Computed values

## YTl2P2S7 (C2/c)
r2SCAN+rVV10 results
energy above the hull (EAH): 0.0 meV atom⁻¹
energy of cohesion: 4.03 eV/atom
crystal density: 4.38 g/cm3
heat of formation with spin-orbit effects included: -0.865 eV/atom

## CoYLa2Sr (P4/mmm)
DFT (r2SCAN) results
bare conduction-electron plasma energy Ep: 2.81 eV
lowest bare plasma energy over all polarisations: 2.70 eV
lowest plasmon frequency: 9.97 eV
solar absorptivity of the opaque material: 41 %
visible light transmittance of a 10 nm film: 23 %
hyperbolic window width: 0.00 eV

## SnCu5Ge (P4/mmm)
DFT (r2SCAN) results
mean Cu Bader volume: 13.2 Å3
mean Sn Bader volume: 18.7 Å3
mean Ge Bader volume: 15.7 Å3

## BaPdCm2O5 (P4/mbm)
DFT (r2SCAN) results
energy above the hull (EAH): 0.0 meV atom⁻¹
energy of cohesion: 5.89 eV/atom
crystal density: 10.23 g/cm3
total magnetization: 0.00 μB per formula unit
heat of formation with spin-orbit effects included: -2.774 eV/atom

## MgGe2O5 (C2/c)
DFT (r2SCAN) results
crystal density: 4.90 g/cm3

## AgCs3Se2 (R-3c)
r2SCAN+rVV10 results
mh (∥ ab): 2.8 m_0
mh* (∥ c): 2.8 m_0

## Cs4OCl2 (C2/m)
r2SCAN+rVV10 results
hole effective mass along [010]: 1.8 m_0
hole effective mass along a: 14 m_0

## Ir2Mg3Ca2 (C2/m)
DFT (r2SCAN) results
worst-axis resistivity scaling figure of merit ρ0 × λ: 27.2 ×10⁻¹⁶ Ω m²

## Li5Ca9B7O21F2 (P1)
DFT (r2SCAN) results
single-crystal elastic constant C24: -0.2 GPa
single-crystal elastic constant C25: 1.9 GPa
single-crystal elastic constant C26: 9.3 GPa
single-crystal elastic constant C34: -3.3 GPa
single-crystal elastic constant C35: 7.7 GPa
single-crystal elastic constant C36: 5.7 GPa

## TiTl3F6 (Immm)
r2SCAN+U results
electric field gradient Vzz at Ti: 7.94 ×10²¹ V/m²
Ti quadrupolar asymmetry parameter ηQ: 0.13
magnitude of CQ(Ti): 47.4 MHz
highest NQR transition frequency for Ti: 10.1 MHz

## ZnMg4Ba5 (P4/mmm)
DFT (r2SCAN) results
reflectance at 450 nm: 51 %
reflectance at 550 nm: 55 %
reflectance at 633 nm: 50 %
reflectance at 650 nm: 49 %

## InZnSr3 (Cmcm)
DFT (r2SCAN) results
magnitude of CQ(In): 47.4 MHz
highest NQR transition frequency for In: 7.86 MHz

## La2Au4Zn3Ge (P-4m2)
DFT (r2SCAN) results
Fermi-level density of states g(EF) in the presence of SOC: 0.53 per eV per atom

## WSeS (P-6m2)
r2SCAN+rVV10 results
K/G: 1.38
longitudinal sound velocity: 3.62 km s⁻¹
transverse speed of sound: 2.20 km s⁻¹
vm: 2.43 km s⁻¹
Debye temperature θD: 269 K
minimal lattice thermal conductivity (k_min): 0.62 W m-1 K-1

## K2OHBr (P21/m)
DFT (r2SCAN) results
electron effective mass m* along a direction tilted 2° from the reciprocal axis a*: 0.43 m_0
conduction-band effective mass normal to that direction: 0.44 m_0

## InZnNi6 (P4/mmm)
DFT (r2SCAN) results
C_abs/V of a small sphere in water (400–700 nm): 20 μm²/μm³
C_abs/V of a small sphere in water (700–1350 nm): 3.6 μm²/μm³

## Ti2I3Br3 (Pm)
r2SCAN+U+rVV10 results
mean Ti Bader volume: 10.6 Å3
mean I Bader volume: 45.0 Å3
mean Br Bader volume: 36.7 Å3

## IrPuSrO6 (P-31c)
r2SCAN shifted to the HSE06 gap results
static refractive index n(0): 2.55
electronic part of the relative permittivity (εel): 6.50
index of refraction n for 589 nm light: 3.15
double refraction at long wavelengths: 0.684
refractive-index anisotropy at 589 nm: 1.318
absorption threshold for vertical transitions at α = 1 μm⁻¹: 1.47 eV

## CsIrP2O8 (R-3)
DFT (r2SCAN) results
shortest P–O bond length: 1.49 Å
shortest Ir–O bond length: 1.95 Å
shortest Cs–O bond length: 3.12 Å

## Cs2ZrW3O12 (C2)
DFT (r2SCAN) results
b-axis electron effective mass: 2.2 m_0
me* along a: 2.7 m_0
electron effective mass perpendicular to the ab plane: 48 m_0

## PuMnCl5 (C2/c)
hybrid DFT (HSE06) results
largest magnitude of the magnetisation integrated over one Pu-centred atomic sphere: 4.73 Bohr magnetons
largest magnitude of the magnetisation integrated over one Mn-centred atomic sphere: 4.36 Bohr magnetons

## Zn3PtNi2La3 (P-62m)
DFT (r2SCAN) results
hyperbolic window width: 0.00 eV
avg. Im ε_inter for λ from 800 to 2500 nm: 44

## RuAg3F6 (P21/c)
DFT (r2SCAN) results
μ0M: 0.082 T

## TlGdPo2 (R-3m)
r2SCAN+rVV10 results
mean Gd Bader volume: 20.0 Å3
mean Tl Bader volume: 32.8 Å3
mean Po Bader volume: 46.9 Å3

## Al3AgY3Si2 (P-62m)
DFT (r2SCAN) results
electric field gradient Vzz at Y: 2.24 ×10²¹ V/m²
Y quadrupolar asymmetry parameter ηQ: 0.46
electric field gradient Vzz at Ag: -3.74 ×10²¹ V/m²
Ag quadrupolar asymmetry parameter ηQ: 0.00
electric field gradient Vzz at Al: -0.75 ×10²¹ V/m²
Al quadrupolar asymmetry parameter ηQ: 0.76

## Sn2In6Ca (P-3m1)
DFT (r2SCAN) results
reflectance at 450 nm: 82 %
reflectance at 550 nm: 84 %
reflectance at 633 nm: 84 %
reflectance at 650 nm: 84 %

## TiHfAsP (P-3m1)
DFT (r2SCAN) results
reflectance at 450 nm: 44 %
reflectance at 550 nm: 47 %
reflectance at 633 nm: 51 %
reflectance at 650 nm: 51 %

## Nd2Be2SiO7 (P-421m)
hybrid DFT (HSE06) results
remark: 4f levels left out
calculated direct band gap: 6.70 eV

## IrAsSe (Pca21)
DFT (r2SCAN) results
mean Ir Bader volume: 18.1 Å3
mean As Bader volume: 16.3 Å3
mean Se Bader volume: 19.0 Å3

## V2Pd5Au5 (P-1)
DFT (r2SCAN) results
atomic volume: 15.9 Å³ per atom

## In4AuPd3Ba2 (P-4m2)
DFT (r2SCAN) results
C_abs/V of a small sphere in water (400–700 nm): 33 μm²/μm³
C_abs/V of a small sphere in water (700–1350 nm): 4.8 μm²/μm³

## Co3CrZr2 (R-3m)
DFT (r2SCAN) results
single-crystal elastic constant C11: 252 GPa
single-crystal elastic constant C12: 119 GPa
single-crystal elastic constant C13: 89.4 GPa
single-crystal elastic constant C33: 194 GPa
single-crystal elastic constant C44: 45.1 GPa
single-crystal elastic constant C14: 24.7 GPa